With r2SCAN+rVV10, we obtain for α-cristobalite SiO2(101) with an initial single-silanol density of 4.9 nm⁻², following HCl adsorption at 3.7 nm⁻² (lateral cell area of 1.63 nm²) (remark: from a provisional projection) a mean Cl-H ICOHP for added Cl bonded to 1 H of -6.50 eV and an ICOBI bond index of the Cl–H bonds, averaged over added Cl with H coordination number 1 of 0.72.